compound, space group, case, theory, result
Ti₄ZnGa₁₁, No. 99, -, r2SCAN, lattice constant a 3.836 Å; lattice constant c 16.64 Å
hexagonal InGaO₃, -, "In-site Gd (Gd_In), 1 in 6", PBEsol, lattice constant a 3.359 Å; lattice constant c 11.99 Å; mean distance from the doped site to its 6 nearest neighbours 2.306 Å; change in volume per atom 1.488 %
LaPtGe₃, No. 107, "La-site Nd (Nd_La), 1 in 5", PBEsol, lattice constant a 4.483 Å; lattice constant c 9.851 Å; mean distance from the doped site to its 17 nearest neighbours 3.367 Å; change in volume per atom -0.332 %
Ga3Al3P4As2, Cm, -, r2SCAN, lattice constant a 14.53 Å; lattice constant b 3.902 Å; lattice constant c 9.324 Å
NaBaAgSnSe₄, No. 82, -, r2SCAN, lattice constant a 7.461 Å; lattice constant c 8.400 Å
Ag₅Al₇, No. 10, "Al-site Sn (Sn_Al) (next to 7 Ag and 5 Al), 1 in 14", r2SCAN, lattice constant a 5.765 Å; lattice constant b 3.976 Å; lattice constant c 9.248 Å; mean distance from the doped site to its 12 nearest neighbours 2.953 Å; change in volume per atom 2.542 %
Sn₄As₃Se, No. 65, -, r2SCAN, lattice constant a 8.210 Å; lattice constant b 11.66 Å; lattice constant c 4.093 Å; density 6.598 g/cm³; mean distance to the nearest neighbour 2.874 Å; mean distance from Se to its 6 nearest neighbours 2.960 Å
ordered Ga₀.₂₅Al₀.₇₅Sb, No. 121, "Al-site Ge (Ge_Al) (site 1 of 3), 1 in 12", r2SCAN, lattice constant a 6.187 Å; lattice constant c 24.65 Å; mean distance from the doped site to its 4 nearest neighbours 2.735 Å; change in volume per atom 0.544 %